Task: estimate the harmonic transition-state theory on RPBE//rev-vdW-DF2 result for the reaction CH3CCH* → CH3CC* + H* on Ru(10-15).
Answer: log10 of the forward rate constant in s⁻¹ (200 °C) 12.3, log10 of the forward rate constant in s⁻¹ (300 °C) 12.5, log10 of the forward rate constant in s⁻¹ (400 °C) 12.6, log10 of the backward rate constant in s⁻¹ (300 °C, per site at unit coverages) 6.8 and log10 of the reaction probability per collision from the gas (300 °C) 0.0

Q: What does harmonic transition-state theory on rev-vdW-DF2 give for the CH$_3$CCHC(CH)O* + O* → CH$_3$CCHC(C)O* + OH* step on the (321) surface of Mo (remark: this method missed its lab check on barriers)?
A: The log10 of the forward rate constant in s⁻¹ (200 °C, per site at unit coverages) is 1.6, the log10 of the forward rate constant in s⁻¹ (300 °C, per site at unit coverages) is 3.6, the log10 of the forward rate constant in s⁻¹ (400 °C, per site at unit coverages) is 5.0 and the log10 of the backward rate constant in s⁻¹ (300 °C, per site at unit coverages) is 4.8.

Q: What does harmonic transition-state theory on RPBE//rev-vdW-DF2 give for the reaction Rh(acac)(cod)* → Rh(cyclo[CH2CH2CHCHCH2CHCHCH])(acac)* + H* on Rh(211) (acac: acetylacetonate, cod: 1,5-cyclooctadiene)?
A: The log10 of the forward rate constant in s⁻¹ (200 °C) is 1.9, the log10 of the forward rate constant in s⁻¹ (300 °C) is 3.9, the log10 of the forward rate constant in s⁻¹ (400 °C) is 5.3, the log10 of the backward rate constant in s⁻¹ (300 °C, per site at unit coverages) is -8.3 and the log10 of the reaction probability per collision from the gas (300 °C) is -16.4.